Within DFT (r2SCAN), tetragonal Bi2PoO2 in I4/mmm, #139 is found to have an energy of formation of -0.88 eV per atom.

cubic Sn4Bi3 in I-43d, #220 was studied in r2SCAN+rVV10, where its energy of formation equals 0.14 eV per atom.

GeN in Cmc21 was studied in DFT (r2SCAN), where its energy of formation equals -0.05 eV per atom.

Within r2SCAN+rVV10, orthorhombic CuPdBrCl3 in Pbam, #55 is found to have an energy of formation of -0.64 eV per atom.